DD-r2SCAN gives H in an interstitial position complexed with the O vacancy (H_{i}–V_{O}) in m-hafnia (on the O site with 4 Hf neighbours at a mean 2.20 Å, net spin 1 μB at charge 0 and 0 μB at charge -1, in a metastable form at charge 0) (remark: one charge is never the lowest (negative U)) a generalized coordinate change ΔQ, charge states 0/-1 of 4.30 amu^½ Å and a peak atomic displacement for the 0/-1 charge-state pair of 1.54 angstrom.
RPBE//r2SCAN+rVV10 gives the reaction O-SiMe(NMe2)2* + H2O → O-SiMe(NMe2)(OH)* + HNMe2 (co-reactant's ligand exchange; following O-H* + SiMe(NMe2)3 → O-SiMe(NMe2)2* + HNMe2; the grafted Si is bonded to one O of the surface) on (101) surface of α-cristobalite SiO2 with 4.9 Q³ silanols per nm² (1.63 nm² cell) (remark: not checked against measurements; includes a rearrangement after desorption; the by-product is still bonded) a desorption energy of the gas-phase product of -1.21 eV.
DD-PBE0 on HSE06 geometries predicts that La on Al's site next to interstitial O in α-Al2O3 in R-3c (charge -1, spin 1/2, about C1 symmetry, nucleus: O with 3 Al at 1.80 to 1.99 Å and 1 O at 1.87 Å, part of the defect, 1.87 Å from the atom with the most spin) (remark: this charge is never the stable one) has a ¹⁷O A_iso of -72.4 MHz, an A_dip(¹⁷O) (A∥ = A_iso + 2A_dip) of -78.9 MHz, an eQV_zz/h at the ¹⁷O nucleus of -4.80 MHz and a spin-up minus spin-down electron count in the atom's Voronoi cell of 0.444 electrons.